Simulation summary

Calculations on Cu9S5 (space group R-3m) (structure optimized with r2SCAN) with LAK + Boltzmann transport with a constant mean free path (remark: not checked against measurements) yield a transverse ordinary magnetoresistance Δρ/ρ_0 (three-axis mean, B × mean free path = 100 T·nm) of 3.5 %, a transverse ordinary magnetoresistance Δρ/ρ_0 (three-axis mean, B × mean free path = 1000 T·nm) of 79 %, an orbital magnetoresistance with field parallel to current (average of three axes, B times mean free path = 100 T nm) of 2.6 % and an orbital magnetoresistance with field parallel to current (average of three axes, B times mean free path = 1000 T nm) of 42 %.

With GGA-PBEsol, we obtain for H on O's site in a stack of monoclinic HfO2(010) between TiN(001) electrodes with 7.5 more O per nm² (2.0 Å from the outermost electrode layer at interface 1, site with 1 Hf + 1 Ti nearest neighbours, areal density 9.4×10¹³ cm⁻²) (remark: one site in one model; the defect moves or rebonds away from this site) an electron transfer to the electrode from the defect (QTAIM/Bader), number of electrons of 1.51 and a charge state of the H atom by Bader charge partitioning of 0.63 e.

With r²SCAN with semicore states, we obtain for an O atom (bonded to 3 Ga at 1.83 to 1.96 Å) in amorphous Ga2O3 (quenched sample no. 3, free of defects) (remark: such values missed their lab check; a learned potential made the glass) a nuclear quadrupole coupling constant C_Q of ¹⁷O of 5.72 MHz.

Calculations on a C atom (bonded to 3 H and C; C-C 1.52 Å; one of 8 alike) of gaseous bis(N,N'-diisopropylacetamidinato)magnesium (Mg(iPr-amd)2) (single molecule in vacuum) with PBEsol ΔSCF on r²SCAN+rVV10 geometries (remark: its lab check passed, but lacked some of these elements) yield a C 1s XPS binding energy on the vacuum scale with single-line experimental calibration of 289.99 eV and a XPS chemical shift of C 1s vs. C bonded to 4 H in CH4(g) of -0.85 eV.

With r²SCAN with semicore states, we obtain for an O atom (bonded to 3 In and 1 Zn at 2.07 to 2.25 Å) in amorphous 3:2:1 indium-gallium-zinc oxide (quenched sample no. 2, free of defects) (remark: such values missed their lab check; a learned potential made the glass) a nuclear quadrupole coupling constant C_Q of ¹⁷O of -2.48 MHz.

With rev-vdW-DF2 on r²SCAN+rVV10 geometries, we obtain for the reaction Si-O + HCl → Si-Cl + H-O of one molecule with one Si-O bond in porous organosilicate glass (SiCOH) with two methyl groups to three Si (modelled as Si27C18O45H54) (at one 1.62 Å bond picked as typical, with the attacked Si bonded to 3 O and 1 C, and the leaving O to 2 Si at an angle of 141° to the bond) (remark: barely checked against measurements; the glass is a bond-switching model; probably about 0.2 eV too low, to judge by coupled cluster on molecules) a relative TS energy ΔE_TS (w.r.t. the gas-phase reactant and guest-free glass) of 1.09 eV and an E_act with respect to the molecule's most favorable state next to the bond of 1.43 eV.

With DD-PBE0 on HSE06 geometries, we obtain for a magnesium-for-silicon substitution in low quartz (SiO2) (charge -1, spin 1/2, about C1 symmetry, nucleus: Si with 4 O at 1.60 to 1.65 Å, 1.65 Å from the atom with the most spin) (remark: HSE06, which gave the structure, may spread the hole too far) a site spin magnetisation (Voronoi-cell integration) of -0.004 electrons.

Calculations on the reaction O-H* + Hf(NEtMe)4 → O-Hf(NEtMe)3* + HNEtMe (first ligand exchange) on hydroxylated m-HfO2(-111) with 2.3 terminal and 2.3 bridging OH groups per nm² (lateral cell area of 1.31 nm²) with HSE06-D3(BJ)//r²SCAN+rVV10 (remark: r2SCAN+rVV10 missed its lab check on barriers; a lower path may exist) yield an activation barrier relative to the adsorbed state of 0.19 eV, a TS energy vs. separated reactants of -2.57 eV and an E_a,rev (from adsorbed products) of 0.79 eV.

With r²SCAN on r²SCAN+rVV10 geometries, we obtain for a C atom (bonded to 2 H, O and C) of intact adsorbed EtOH on pristine NiAl(110) (coverage 1.08 × 10¹⁴ cm⁻²) a ground-state Bader charge of C of 0.43 e.

With CCSD(T)//ωB97X-D3(BJ), we obtain for the gas-phase dissociative ionization e⁻ + AlCl(NEt2) → Al(NEt2)⁺ + Cl + 2 e⁻ (remark: not checked against measurements) a minimum energy thermochemically required for the reaction at 0 K of 11.01 eV.

Calculations on the intrinsic-type stacking fault on the (111) plane of InP (space group F-43m) (stretched by 3% perpendicular to the plane, with the work term for that constant stress included) with PBEsol on r²SCAN geometries (remark: not checked against measurements) yield a planar fault energy of 15.8 mJ/m².

Calculations on the reaction O-H* + TiCl4 → O-TiCl3* + HCl on Cu2O(100) with 5.6 bridging OH/nm² (model of native copper oxide) (slab cell with a surface area of 1.43 nm²) with r²SCAN+rVV10 (remark: this method missed its lab check on barriers; includes a rearrangement of the surface) yield an activation energy from the adsorbed state of 0.57 eV.

With scalar-relativistic CCSD(T), we obtain for an isolated system of one neutral oxygen atom and one neutral chlorine atom (collision: head-on, energy: CM frame, electronic state: lowest found) (remark: not checked against measurements) a closest-approach distance at 1 eV of 1.232 Å, a closest-approach distance at 3 eV of 1.179 Å, a closest-approach distance at 10 eV of 1.070 Å, a closest-approach distance at 30 eV of 0.926 Å, a closest-approach distance at 100 eV of 0.739 Å and a closest-approach distance at 300 eV of 0.543 Å.

Calculations on an O atom (bonded to 1 In, 1 Ga and 1 Zn; 3.67 Å from the defect) at interstitial H (charge -1; as a hydroxyl; nearest metals Ga at 2.4 Å, Zn at 2.6 Å, In at 2.8 Å, Zn at 3.3 Å and Zn at 3.4 Å) in a-InGaZnO4 at a low density of 4.75 g/cm³ with r²SCAN (remark: not checked against measurements; a learned potential made the glass; metals trap two of the electrons, and in HSE06 such forms are almost never as stable as charge +1; includes a lasting rearrangement of the glass; without the cell's charged background, about 0.2 eV higher per unit of positive charge; with the core hole its sign may differ) yield an initial-state ΔBE(O 1s) vs. the O mean in the defect-free film of -0.39 eV and an initial-state O 1s core-level shift (CLS) from the same atom's binding energy in the pristine structure of -0.37 eV.

Calculations on a lanthanum-for-aluminum substitution in YAG (Y3Al5O12) (space group Ia-3d) (16a site, CN = 6 (O), d_avg = 1.92 Å) with HSE (remark: less sure for a partly filled d or f shell; a charge may not be stable; the carriers may be the host's own; the host's gap may be too narrow) yield a charge-state transition level (+1/+2) referenced to the VBM of 0.24 eV and a charge-state transition level (+1/+2) under the CBM of 6.05 eV.

Calculations on planar layered-hexagonal ZnO, constrained flat (in-plane lattice fixed to that of wurtzite (0001) at +1% biaxial strain) with r²SCAN+rVV10 yield an effective coordination of Zn atoms of 3.3, an average bond length of Zn of 1.899 Å, an effective coordination of O atoms of 3.3 and an average bond length of O of 1.899 Å.